compound	space group	case	theory	result	experiment
GaAlN2	Pmc2_1	gap: HSE06, wavelength: 589, thickness: 500	r2SCAN with independent particles and HSE06's gap, at 589 nm	index of refraction at λ = 589 nm (if hν is below the direct bandgap) 2.15; birefringence at 589 nm (if below the direct band gap) 0.034	-
AgSe	Pbca	temperature: 300, bands: hse06, carriers: holes, doping: 19	AMSET without the carriers' screening of phonons (r2SCAN's bands fitted to HSE06's, with spin-orbit coupling)	AMSET thermopower at room temperature for 10¹⁹ cm⁻³ hole doping 347 μV/K; maximum p-type power factor at room temperature from AMSET 7.2 μW/(cm K²); p-type PF_max (AMSET, best axis, 300 K) 9.0 μW/(cm K²); best-to-worst-axis S²σ ratio at room temperature from AMSET, at the hole concentration that maximises the best-axis S²σ 1.5; dimensionless figure of merit at room temperature, optimized over hole concentration, for an assumed phonon thermal conductivity 0.18	-
HfTiN2	P4/mmm	-	the bands' velocities (r2SCAN, with PBEsol's spin-orbit correction)	r2SCAN plasma energy including any spin-orbit correction 7.85 eV	-
LiF	Fm-3m	(100) surface	r²SCAN	γ_surf 0.43 J m-2	surface energy 0.34 J/m² (NaCl structure, (100) face)
Cs3Sb2Br9	P-3m1	-	r2SCAN+rVV10	calculated density 4.41 g/cm^3; decomposition energy (negative if stable) -34 meV atom⁻¹; cohesive energy 2.87 eV atom⁻¹	-
LiCu2Sn	Fm-3m	-	r²SCAN	bulk modulus B 88 GPa	-
Sc2SiSe	Cmcm	-	r²SCAN	hyperbolic bandwidth 0.00 eV; chroma C* 5; L* 68; red–green coordinate a* 4; colour coordinate b* 3; lowest principal plasma energy 2.04 eV	-
Sc2HfN3	P-3m1	spin-orbit: if heavy	Ziman's formula (on r2SCAN's electron-phonon coupling, with PBEsol's spin-orbit correction)	r2SCAN phonon-limited temperature coefficient of resistivity α at room temperature with any correction for spin-orbit coupling 0.493 % per K	-
Sc2SbO2	I4/mmm	(102) surface	r²SCAN	work function 3.74 eV	-
AlN	F-43m	temperature: 300, grain: 20	r²SCAN	κL along c at room temperature (r2SCAN-BTE) 312.83 W/m-K	AlN (P63mc): thermal conductivity 2.5 W/(cm K) (single crystal, 300 K, grown by sublimation)
KCaWReO8	P2/c	-	an optimally tuned hybrid (PBE-based, with a spin-orbit correction)	calculated Eg,dir − Eg,fund (OT hybrid functional) 0.00 eV	-
NiPt3S4	P4_2/m	temperature: 300	Boltzmann equation in PET-MAD, on a structure that the potential relaxed and DFT didn't	coherence fraction κC/κL at room temperature (MLIP, BTE) 0.30 %; relative weight of the four-phonon channel in the scattering of phonons that carry heat, from MLIP-based Boltzmann transport at room temperature 7.1 %; phonon MFP at 50% of cumulative κL at room temperature from the Boltzmann transport equation with an MLIP 205.9 nm; lattice contribution to the a-axis thermal conductivity at room temperature (MLFF + BTE) 34.33 W/m-K; lattice thermal conductivity along the b axis at room temperature from the Boltzmann transport equation with a machine-learning potential 34.33 W/m-K; c-axis phonon thermal conductivity κph at room temperature (Boltzmann transport equation, MLFF) 27.51 W/m-K	-
CsAu3	R-3m	-	r²SCAN	middle principal plasma frequency normalised by the highest 1; flat-surface solar absorptance 42 %; T_vis (daylight, 10 nm thick film) 67 %; plasmonic quality factor −ε1/ε2 at 633 nm 0.99; reflectivity at 633 nm 51 %; 633 nm reflectivity contrast between light polarizations 57 points	-
CdInSbTe	R3m	-	r²SCAN	atomic volume 35.3 A^3/atom	-
Li3Pd4Be16Al	R3m	-	r²SCAN	formation enthalpy -0.30 eV atom⁻¹	-
Ni3BeZn2	P4/mmm	-	r²SCAN	ρph(300 K) along the best-conducting direction (r2SCAN, SOC-corrected where applicable) 4.31 μΩ·cm	-